| formula | symmetry | case | method | remark | result |
|---|---|---|---|---|---|
| Y₃Se₂ | R-3c | (10-10) surface, 7.9-Å-thick slab | HSEsol | - | calculated energy band gap 0.00 eV |
| Cu₂LaMg₆ | P4/mmm | Mn_Cu center, 25% Mn substitution | DFT (PBEsol) | doubtful: the k-mesh, or the interpolation on it, may be too coarse | density of states within about 0.4 eV of the Fermi energy 0.585 states/eV per atom; spin polarization near the Fermi level -10.35 % |